Simulation summary

r²SCAN gives tungsten on the vanadium site (site 2 of 4) in hafnium tantalum vanadium carbide HfTa₃V₄C₈ in Pm (1/8 substitution) a D(E) averaged from about 0.4 eV below to about 0.4 eV above E_F of 0.401 states/eV per atom.
r²SCAN gives neutral antisite silicon on the chromium sublattice in Cr₂LaSi₂C in P4/mmm (24 atoms per supercell) (remark: doubtful: the cells may be in different spin or electronic states, so their differences needn't come from the stated change) a D(E) averaged from about 0.4 eV below to about 0.4 eV above E_F of 0.480 states/eV per atom.
r²SCAN gives W2N3 in P63/mmc a D(E) averaged from about 0.4 eV below to about 0.4 eV above E_F of 0.349 states/eV per atom.
GGA-PBEsol predicts that oxygen on the nitrogen site (next to 2 Hf, 2 Ti and 2 Zr) in hafnium zirconium titanium nitride HfZr₂TiN₂ in Amm2 (1/8 substitution) has a D(E) averaged from about 0.4 eV below to about 0.4 eV above E_F of 0.514 states/eV per atom.
GGA-PBEsol predicts that zinc on the copper site in Rh-Cu-Al compound Rh₂CuAl in Fm3̄m (1/8 substitution) has a D(E) averaged from about 0.4 eV below to about 0.4 eV above E_F of 0.843 states/eV per atom.
HSE predicts that the Mg-Sc-Pd-Sn compound MgScPd₄Sn₂ in R3̄m has a D(E) averaged from about 0.4 eV below to about 0.4 eV above E_F of 0.339 states/eV per atom.
HSE predicts that selenium on the arsenic site (4-fold site) in calcium silver copper arsenide Ca₂AgCu₄As₃ in C222 (1/9 substitution) has a D(E) averaged from about 0.4 eV below to about 0.4 eV above E_F of 0.198 states/eV per atom.
HSEsol predicts that the W-Ni-Ga compound WNi₆Ga in P4/mmm has a D(E) averaged from about 0.4 eV below to about 0.4 eV above E_F of 0.528 states/eV per atom.
r2SCAN+rVV10 gives a neutral Al vacancy (next to 9 Al, 1 Co and 4 Ru) in RuCo3CuAl3 in P4mm (32-atom cell) a D(E) averaged from about 0.4 eV below to about 0.4 eV above E_F of 0.682 states/eV per atom, a spin polarisation of the electronic states near the Fermi level of -43.36 %, a net μ_spin per cell of 18.22 μ_B and a maximum local spin moment of 2.031 μ_B.
MVS predicts that a neutral vacant aluminum site (5-fold site) in La-Pt-Ga-Al compound La₂Pt₄GaAl₃ in P4̄m2 (40 atoms per supercell) has a D(E) averaged from about 0.4 eV below to about 0.4 eV above E_F of 0.628 states/eV per atom.
GGA-PBEsol predicts that a neutral Ge-on-Sc antisite in La2Sc2Ge2N in I4/mmm (35-atom cell) has a D(E) averaged from about 0.4 eV below to about 0.4 eV above E_F of 0.602 states/eV per atom.
r2SCAN+rVV10 gives Mn substituting for Ni in BiNiF6 in R-3 (1 in 4) a D(E) averaged from about 0.4 eV below to about 0.4 eV above E_F of 0.377 states/eV per atom, a spin polarisation of the electronic states near the Fermi level of -31.62 % and a maximum local spin moment of 2.579 μ_B.
r2SCAN+SOC predicts that Sb substituting for Si in IrNiSi in F-43m (1 in 8) has a D(E) averaged from about 0.4 eV below to about 0.4 eV above E_F of 0.390 states/eV per atom.
HSE gives Re substituting for Nb in WC-type NbN in P-6m2 (1 in 18) a D(E) averaged from about 0.4 eV below to about 0.4 eV above E_F of 0.085 states/eV per atom.
r2SCAN+rVV10 predicts that Pt5ZnAl2 in Cmmm has a D(E) averaged from about 0.4 eV below to about 0.4 eV above E_F of 0.194 states/eV per atom.
SG4 gives a neutral vacant arsenic site (site 1 of 2) in Sc₄As₃Se in Cmmm (32 atoms per supercell) a D(E) averaged from about 0.4 eV below to about 0.4 eV above E_F of 0.338 states/eV per atom.
BLYP predicts that a neutral Ir vacancy (site 2 of 3) in V2Ru3Ir3 in Pm (32-atom cell) has a D(E) averaged from about 0.4 eV below to about 0.4 eV above E_F of 0.976 states/eV per atom.
HSE gives a neutral vacant yttrium site in Y-Ru-Al-Sn compound Y₃RuAl₃Sn₂ in P31m (27 atoms per supercell) a D(E) averaged from about 0.4 eV below to about 0.4 eV above E_F of 0.335 states/eV per atom.
LDA gives a 2D form of ReWSe₂S₂ a D(E) averaged from about 0.4 eV below to about 0.4 eV above E_F of 0.421 states/eV per atom.
TM gives the Zr-In-Al compound Zr₂InAl in I4̄m2 a D(E) averaged from about 0.4 eV below to about 0.4 eV above E_F of 0.630 states/eV per atom.
r2SCAN+SOC predicts that neutral antisite germanium on the tin sublattice in barium tin germanide BaSn₂Ge₂ in I4/mmm (25 atoms per supercell) has a D(E) averaged from about 0.4 eV below to about 0.4 eV above E_F of 0.364 states/eV per atom.
GGA-PBEsol gives the Fe-Au-Pd compound Fe₂Au₄Pd₃ in C2/m a D(E) averaged from about 0.4 eV below to about 0.4 eV above E_F of 0.776 states/eV per atom, a spin polarisation of the electronic states near the Fermi level of -61.18 % and a maximum local spin moment of 3.214 μ_B.
r2SCAN-L gives TiNb₂SiC₄ in P3m1 a D(E) averaged from about 0.4 eV below to about 0.4 eV above E_F of 0.442 states/eV per atom.
GFN1-xTB (tight binding) gives Li substituting for Pt in 1T-PtSe2 in P-3m1 (1 in 9) (remark: doubtful: it relaxed to a cell whose proportions differ from the given one's by over 8%) a D(E) averaged from about 0.4 eV below to about 0.4 eV above E_F of 0.423 states/eV per atom.
r2SCAN+SOC gives neutral antisite platinum on the germanium sublattice in yttrium platinum germanide YPt₂Ge in P6₃/mmc (32 atoms per supercell) a D(E) averaged from about 0.4 eV below to about 0.4 eV above E_F of 0.426 states/eV per atom.
HSE predicts that neutral antisite vanadium on the nickel sublattice in V-Ni-Al compound VNi₂Al in P4/mmm (32 atoms per supercell) has a D(E) averaged from about 0.4 eV below to about 0.4 eV above E_F of 0.590 states/eV per atom.
r2SCAN+SOC gives Te substituting for P in Ca5SbP2 in Fmmm (1 in 8) a D(E) averaged from about 0.4 eV below to about 0.4 eV above E_F of 0.274 states/eV per atom.
GGA-PBEsol gives a neutral Ge vacancy (site 1 of 2) in Sn5Ge2Si3 in Imm2 (30-atom cell) a D(E) averaged from about 0.4 eV below to about 0.4 eV above E_F of 0.248 states/eV per atom.
HISS gives the scandium nickel germanide ScNi₂Ge₃ in I4/mmm a D(E) averaged from about 0.4 eV below to about 0.4 eV above E_F of 0.349 states/eV per atom.
PBEsol+SOC predicts that selenium on the oxygen site in cubic perovskite FeBaO₃ (with 8.33% selenium) has a D(E) averaged from about 0.4 eV below to about 0.4 eV above E_F of 0.326 states/eV per atom, a net μ_spin per cell of 15.81 μ_B, a maximum local spin moment of 3.147 μ_B and a largest absolute orbital contribution to an atom's magnetic moment of 0.044 μ_B.
GGA-PBEsol gives arsenic on the iridium site in Nb-Ir compound NbIr in P4/mmm (1/16 substitution) a D(E) averaged from about 0.4 eV below to about 0.4 eV above E_F of 0.760 states/eV per atom.
PBEsol+U predicts that calcium on the strontium site (next to 4 Rh and 4 Si) in Rh₂Sr₂GeSi in P4mm (1/8 substitution) has a D(E) averaged from about 0.4 eV below to about 0.4 eV above E_F of 0.520 states/eV per atom.